DFT results

crystal & space group & case & method & result \\
\hline
ordered MgSe$_{0.5}$Te$_{0.5}$ & P3m1 & - & PBEsol & wavenumber of the lowest-lying optical phonon at the Brillouin zone centre (negative if imaginary) 45.33 cm^-1; average lattice thermal conductivity at 300 K 7.949 W/mK; 300 K lattice thermal conductivity (LTC) transverse to the c axis 8.427 W/mK; κ$_L$,c(300 K) 6.993 W/mK; average lattice thermal conductivity of the isotopically pure crystal at 300 K 8.269 W/mK \\
KICl & Cm & - & HISS & wavenumber of the lowest-lying optical phonon at the Brillouin zone centre (negative if imaginary) 11.70 cm^-1 \\
Ag4Al & Immm & - & PBEsol & wavenumber of the lowest-lying optical phonon at the Brillouin zone centre (negative if imaginary) 61.32 cm^-1 \\
In$_8$Au$_2$PdNi & I4/mmm & - & MACE-MPA-0 (machine-learned potential) & wavenumber of the lowest-lying optical phonon at the Brillouin zone centre (negative if imaginary) 57.10 cm^-1 \\
beta-molybdenum digermanide & I4/mmm & - & SevenNet-0 (machine-learned potential) & wavenumber of the lowest-lying optical phonon at the Brillouin zone centre (negative if imaginary) 76.86 cm^-1 \\
LiRbNa2S2 & P4mm & - & SOGGA11 & wavenumber of the lowest-lying optical phonon at the Brillouin zone centre (negative if imaginary) -413.8 cm^-1; relative permittivity ε$_r$ (electronic contribution, averaged over directions) 4.006; zero-frequency electronic refractive index (directional average) 2.002; double refraction (n$_e$ − n$_o$) -0.134 \\
SnNiZr$_2$ & P2$_1$/m & - & PBEsol & wavenumber of the lowest-lying optical phonon at the Brillouin zone centre (negative if imaginary) 64.75 cm^-1 \\
TiLa$_2$CaO$_6$ & R$\bar{3}$ & - & PBEsol & wavenumber of the lowest-lying optical phonon at the Brillouin zone centre (negative if imaginary) 55.61 cm^-1 \\
niobium gallium carbide MAX phase & - & +1.5% (0001) biaxial strain & PBEsol & wavenumber of the lowest-lying optical phonon at the Brillouin zone centre (negative if imaginary) 83.74 cm^-1 \\
Sn3Ge2C & I-4m2 & +2% uniaxial strain along [001], other dimensions held & r2SCAN & wavenumber of the lowest-lying optical phonon at the Brillouin zone centre (negative if imaginary) 53.58 cm^-1 \\
SnPtTe$_3$S & P3m1 & - & rVV10 & wavenumber of the lowest-lying optical phonon at the Brillouin zone centre (negative if imaginary) 32.24 cm^-1 \\
α-molybdenum monoboride & - & +0.8% (100) biaxial strain & PBEsol & wavenumber of the lowest-lying optical phonon at the Brillouin zone centre (negative if imaginary) 159.5 cm^-1 \\